Calculated properties

Within AMSET without the carriers' screening of phonons (r2SCAN's bands fitted to HSE06's, without spin-orbit coupling), tetragonal CuGa$_3$P$_2$Se$_2$ in P$\bar{4}$m2 (temperature: 600, bands: hse06, carriers: holes, doping: 19) is found to have a thermoelectric power from AMSET for 10¹⁹ holes/cm³ at 600 K of 446 μV/K, a p-type PF_max (AMSET, 600 K) of 25.6 μW/(cm K²), a peak thermoelectric power factor (PF) for holes along the most favorable axis calculated with AMSET at 600 K of 36.8 μW/(cm K²), an AMSET p-type PF_best/PF_worst at 600 K and the optimal doping for the best axis of 8.4 and a dimensionless figure of merit at 600 K, optimized over hole concentration, for an assumed phonon thermal conductivity of 0.77.
orthorhombic ordered Cd$_{0.25}$Zn$_{0.75}$S in Pmn2$_1$ (temperature: 600, bands: hse06, carriers: holes, doping: 19) was studied in AMSET without the carriers' screening of phonons (r2SCAN's bands fitted to HSE06's, without spin-orbit coupling), where its thermoelectric power from AMSET for 10¹⁹ holes/cm³ at 600 K equals 474 μV/K, its p-type PF_max (AMSET, 600 K) equals 11.2 μW/(cm K²), its peak thermoelectric power factor (PF) for holes along the most favorable axis calculated with AMSET at 600 K equals 12.2 μW/(cm K²), its AMSET p-type PF_best/PF_worst at 600 K and the optimal doping for the best axis equals 1.2 and its dimensionless figure of merit at 600 K, optimized over hole concentration, for an assumed phonon thermal conductivity equals 0.45.